When the rhombohedral Ti8C5 (0001)/rocksaline MgMoN2 (0001) interface is calculated with r²SCAN+rVV10 with HSE06 band edges (remark: this method failed a lab check: a barrier's change between two metals on one substrate), the electron barrier is 1.54 eV and the hole barrier is -0.26 eV.